DFT results

Pt2Ag2Au3 (space group C2/m) by r2SCAN meta-GGA (remark: metallic, and in good metals electrons carry most of the heat) → B/G 4.28, speed of longitudinal sound waves 3.52 km s⁻¹, transverse sound velocity 1.49 km s⁻¹, average sound speed v_avg 1.68 km s⁻¹, characteristic Debye temperature Θ 196 K, minimum lattice thermal conductivity κ_min 0.55 W/(m K)
Sn3PSe2 (space group I4/mmm) by r2SCAN+rVV10 (remark: metallic, and in good metals electrons carry most of the heat) → B/G 2.23, speed of longitudinal sound waves 3.89 km s⁻¹, transverse sound velocity 2.06 km s⁻¹, average sound speed v_avg 2.30 km s⁻¹, characteristic Debye temperature Θ 235 K, minimum lattice thermal conductivity κ_min 0.52 W/(m K)